Within r2SCAN+rVV10, CoAl(110) on LaScO3(100) (orthorhombic perovskite structure) is found to have a spacing of 2.05 Å.